Computed values

Li3VO4 (space group P-43m) was studied in r2SCAN+U, quasi-harmonic to first order, where its αV/3 (300 K, r2SCAN+U) equals 14.2 10⁻⁶/K, its r²SCAN+U average coefficient of linear thermal expansion between 300 and 1000 K equals 17.8 10⁻⁶/K, its mode-averaged Gruneisen parameter ⟨γ⟩ at T = 300 K calculated with r²SCAN+U equals 1.04 and its r2SCAN+U thermal pressure coefficient at 300 K equals 2.88 MPa/K.